Task: estimate the r2SCAN meta-GGA result for α-Ga₂O₃ (R-3c) containing 1.3×10²¹ cm⁻³ substitutional Ti on Ga sites (3.12% site fraction) (neutral-dopant supercell, cell held at the pristine r2SCAN lattice, point symmetry 1 at the site, spin-orbit coupling omitted) (remark: not checked against measurements; another form is close in energy, and other methods may prefer it; dopant states pin the Fermi level, so the carrier count is an estimate).
Answer: mean energy of the third-lowest majority-spin Ti d conduction-band level relative to the VBM 6.71 eV, bottom of the third-lowest majority-spin Ti d level in the conduction band (above the valence band edge) 6.38 eV, top of the third-lowest majority-spin Ti d level in the conduction band (above the valence band edge) 7.13 eV, third-lowest majority-spin Ti-d level occupancy in the conduction band 0.0 % and share on Ti of the third-lowest majority-spin Ti d level in the conduction band 42 %